Sn3Pb2S2Se3 (space group Imm2)
functional: r2SCAN+rVV10+SOC
remark: doubtful: it includes the strain energy of another functional's geometry
enthalpy of formation: -0.50 eV atom⁻¹

Sb2GaN2As (space group P3m1), on the lattice of In2GaN2As
functional: r²SCAN
remark: without LO-TO splitting
maximum zone-center phonon frequency (no LO-TO splitting): 487 cm^-1

rock-salt ScSe (space group Fm-3m), -0.75% biaxial strain in the (110) plane
functional: LDA
remark: without LO-TO splitting
maximum zone-center phonon frequency (no LO-TO splitting): 271 cm^-1

Ga2AlN3 (space group I-4m2), -1.5% (110) biaxial strain
functional: r²SCAN
total energy per atom referenced to zero strain: 4.745 meV atom⁻¹
mean in-plane normal stress in the tension-positive convention: -4.472 GPa